Simulation summary

| compound | space group | functional | lowest optical phonon at the zone centre (negative if imaginary) [cm⁻¹] |
|---|---|---|---|
| tetragonal Ta3NbV2C6 | No. 99 | DFT-PBEsol | 92.08 |
| rhombohedral In7As2Sb5 | No. 160 | MACE-MPA-0+D3(BJ) (machine-learned potential) | 19.31 |